Computed values

With PW91, we obtain for the (1 0 0) face of anatase hafnium oxide (film 8.0 angstroms in thickness) (remark: doubtful: it includes the strain energy of another functional's geometry) a specific surface energy of 1.01 J/m².

Calculations on the (1 1 0) face of GdLi [Pm-3m, cubic] (film 5.2 angstroms in thickness) with MACE-MPA-0 (machine-learned potential) yield a specific surface energy of 0.74 J/m².

Calculations on the (0 1 0) face of marcasite-type osmium diphosphide [Pnnm, orthorhombic] (film 17.7 angstroms in thickness) with r²SCAN yield a specific surface energy of 2.00 J/m².

Calculations on the (1 0 0) face of mercury telluride [I-4m2, tetragonal] (film 8.8 angstroms in thickness) with GGA-PBE (remark: doubtful: it includes the strain energy of another functional's geometry) yield a specific surface energy of 0.02 J/m².

With GGA-PBEsol, we obtain for the (0 0 1) face of MgCuAl2 [Cmcm, orthorhombic] (film 7.0 angstroms in thickness) a specific surface energy of 1.57 J/m².

Calculations on the (11-20) surface of GaAl2Sb3 [P3m1] (8.8 Å film) with LDA (remark: doubtful: it includes the strain energy of another functional's geometry) yield a specific surface energy of 0.69 J/m².

Calculations on the (0 1 0) face of TiNbSiGe [Cm, monoclinic] (film 7.2 angstroms in thickness) with r²SCAN yield a specific surface energy of 1.73 J/m².

With GGA-PBEsol, we obtain for the (11-20) surface of Li4CaMgSi2 [R3m] (6.7 Å film) a specific surface energy of 0.76 J/m².

With LDA, we obtain for the (11-20) face of Al5P4As [R3m, rhombohedral] (film 7.8 angstroms in thickness) a specific surface energy of 1.02 J/m².

Calculations on the (11-20) surface of Cd2AsI [R3m] (9.0 Å film) with PET-OMat-S (machine-learned potential) yield a specific surface energy of 0.14 J/m².

With PET-OMAD-S (machine-learned potential), we obtain for the (0 1 0) face of GeSiO4 [Pc, monoclinic] (film 21.2 angstroms in thickness) a specific surface energy of 1.50 J/m².

With PET-OMat-S (machine-learned potential), we obtain for the (1 1 0) face of L10 NiPt (film 9.6 angstroms in thickness) a specific surface energy of 2.13 J/m².

Calculations on the (0 0 1) face of Ni3In2Bi2 [C2/m, monoclinic] (film 15.4 angstroms in thickness) with GGA-PBE (remark: doubtful: it includes the strain energy of another functional's geometry) yield a specific surface energy of 0.53 J/m².

Calculations on the (1 1 0) face of TaTiSi4 [F222, orthorhombic] (film 8.3 angstroms in thickness) with GGA-PBE (remark: doubtful: it includes the strain energy of another functional's geometry) yield a specific surface energy of 2.47 J/m².

With GGA-PBEsol, we obtain for the (1 0 0) face of Pb4SnSe5 [I4/mmm, tetragonal] (film 4.3 angstroms in thickness) a specific surface energy of 0.27 J/m².

Calculations on the (10-10) face of YSc2N3 [P-3m1, trigonal] (film 11.3 angstroms in thickness) with GGA-PBEsol yield a specific surface energy of 3.12 J/m².

Calculations on the (100) surface of CSi2 [Imm2] (8.0 Å film) with GGA-PBE yield a specific surface energy of 1.56 J/m².

With r²SCAN, we obtain for the (10-10) face of Hf2TiC3 [P-3m1, trigonal] (film 8.4 angstroms in thickness) (remark: doubtful: it includes the strain energy of another functional's geometry) a specific surface energy of 4.14 J/m².

With r²SCAN, we obtain for the (11-20) surface of InBNP [P3m1] (10.1 Å film) a specific surface energy of 0.74 J/m².

With r²SCAN, we obtain for the (1 1 0) face of TiNbRu2 [P4/mmm, tetragonal] (film 4.3 angstroms in thickness) (remark: doubtful: it includes the strain energy of another functional's geometry) a specific surface energy of 2.28 J/m².

With PET-OMAD-S+D3(BJ) (machine-learned potential), we obtain for the (110) surface of ScAlN2 [P4/mmm] (6.4 Å film) a specific surface energy of 1.80 J/m².

Calculations on the (0 1 0) face of PdNiGeSi [Pmc21, orthorhombic] (film 18.2 angstroms in thickness) with PET-OMat-S (machine-learned potential) yield a specific surface energy of 1.28 J/m².

Calculations on the (11-20) face of ZrTiN2 [R-3m, rhombohedral] (film 9.3 angstroms in thickness) with LDA (remark: doubtful: it includes the strain energy of another functional's geometry) yield a specific surface energy of 3.07 J/m².

With LDA, we obtain for the (0 0 1) face of monoclinic gallium oxide (film 22.3 angstroms in thickness) a specific surface energy of 1.47 J/m².